Calculated properties

| Formula | Symmetry | Functional | Result |
|---|---|---|---|
| AlGa₂N₃ | Cmc2₁ | DFT-PBE | highest zone-centre vibration of the computed cell 686.1 cm⁻¹; energy of mixing from GaN and AlN in the P63mc structure 2.472 meV/atom |
| Fe₂CuNi | P4/mmm | vdW-DF-cx | density of states within about 0.2 eV of the Fermi level 0.805 states/eV per atom; mean Fermi velocity 3.540 10⁵ m/s; spin polarisation near the Fermi level -55.32 %; largest spin moment on one atom 2.623 μB |